With GGA-PBEsol, we obtain for the tetragonal LaIrGe<sub>2</sub>Si (100) surface in I4mm, no. 107 (d<sub>slab</sub> = 4.4 Å) a surface energy of 1.27 J/m².
Calculations on the cubic Rb<sub>2</sub>PdF<sub>6</sub> (111) surface in Fm-3m, no. 225 (d<sub>slab</sub> = 19.8 Å) with PET-MAD-S 1.6 (machine-learned potential) yield a surface energy of 0.14 J/m².
Calculations on the (100) surface of LaPt2B2C in I4/mmm (7.7 Å film) with r²SCAN+SOC (remark: doubtful: it includes the strain energy of another functional's geometry) yield a surface energy of 1.84 J/m².
With HSE, we obtain for the cubic VMo<sub>3</sub> (110) surface in Fm-3m, no. 225 (d<sub>slab</sub> = 6.5 Å) (remark: doubtful: it includes the strain energy of another functional's geometry) a surface energy of 3.41 J/m².
With GGA-PBEsol, we obtain for the (010) surface of LaY2RhPd2Sn3 in Amm2 (6.5 Å film) a surface energy of 1.40 J/m².
Calculations on the monoclinic Ga<sub>2</sub>Si<sub>2</sub>O<sub>7</sub> (010) surface in P2<sub>1</sub>/c, no. 14 (d<sub>slab</sub> = 4.7 Å) with BEEF-vdW (remark: doubtful: it includes the strain energy of another functional's geometry) yield a surface energy of 0.83 J/m².
Calculations on the (100) surface of CaFeCoC2 in I-4m2 (10.2 Å film) with HSE (remark: doubtful: it includes the strain energy of another functional's geometry) yield a surface energy of 2.10 J/m².
Calculations on the monoclinic Sr<sub>2</sub>V<sub>2</sub>O<sub>7</sub> (110) surface in C2/m, no. 12 (d<sub>slab</sub> = 11.8 Å) with CHGNet 0.3.0 (machine-learned potential) yield a surface energy of 0.42 J/m².
Calculations on the tetragonal WFe<sub>2</sub>Ni (100) surface in I-4m2, no. 119 (d<sub>slab</sub> = 7.2 Å) with optB86b-vdW (remark: doubtful: it includes the strain energy of another functional's geometry) yield a surface energy of 3.38 J/m².
Calculations on the orthorhombic CsHO (100) surface in Pnma, no. 62 (d<sub>slab</sub> = 6.6 Å) with GGA-PBEsol yield a surface energy of 0.21 J/m².
With r²SCAN, we obtain for the (110) surface of GdCuS2 in P21/c (9.3 Å film) a surface energy of 0.69 J/m².
With HISS, we obtain for the tetragonal Pd<sub>2</sub>Al (101) surface in I4/mmm, no. 139 (d<sub>slab</sub> = 14.1 Å) (remark: doubtful: it includes the strain energy of another functional's geometry) a surface energy of 1.80 J/m².
Calculations on the hexagonal SrAs (11-20) surface in P-6m2, no. 187 (d<sub>slab</sub> = 12.0 Å) with optB88-vdW (remark: doubtful: it includes the strain energy of another functional's geometry) yield a surface energy of 0.95 J/m².
With DFT-LDA, we obtain for the monoclinic RbAgGaF<sub>6</sub> (100) surface in C2, no. 5 (d<sub>slab</sub> = 11.5 Å) (remark: doubtful: it includes the strain energy of another functional's geometry) a surface energy of 0.38 J/m².
Calculations on the tetragonal Mg<sub>5</sub>In<sub>4</sub>Al (110) surface in P4/mmm, no. 123 (d<sub>slab</sub> = 4.5 Å) with PET-OMAD-S (machine-learned potential) yield a surface energy of 0.64 J/m².
Calculations on the (100) surface of Pd2PtGe2 in Cmc21 (3.8 Å film) with PET-MAD-S 1.6 (machine-learned potential) yield a surface energy of 1.26 J/m².